Calculated properties

compound & space group & system & theory & result \\
\hline
orthorhombic Ag2PdO2 & Immm, no. 71 & +2.25% shear, axes [010] and [001] & optB88-vdW & E_strained − E_unstrained 0.205 meV atom⁻¹; τ 0.205 GPa \\
rhombohedral Co2Ni3Si10 & R-3m, no. 166 & -1.6% equibiaxial strain in (0001) & MACE-MPA-0 (machine-learned potential) & E_strained − E_unstrained 6.613 meV atom⁻¹; mean in-plane stress (negative in compression) -5.025 GPa \\